| formula | space group | system | theory | result | experiment |
|---|---|---|---|---|---|
| B₂S₃ | Cc, #9 | - | HSE | calculated lowest direct bandgap 3.30 eV; calculated band gap with SOC 3.01 eV | B2S3 (phase not stated): band gap 3.7 eV |
| EuRhIn | Pnma, #62 | 151Eu Mössbauer resonance | r²SCAN | Eu isomer shift relative to EuF₃ -5.4 mm/s; Eu quadrupole coupling constant 7.61 mm/s; main component V_zz of the EFG tensor at Eu 6.06 ×10²¹ V/m²; η_Q(Eu) 0.13 | - |
| PdPtZn₃Sn₂ | P6₃/mmc, #194 | - | HSE | calculated bandgap energy 0.00 eV | - |
| CdZnTe₂ | P3m1, #156 | - | r2SCAN+rVV10 | first-neighbor distance r(Zn–Te) 2.64 Å; first-neighbor distance r(Cd–Te) 2.79 Å | - |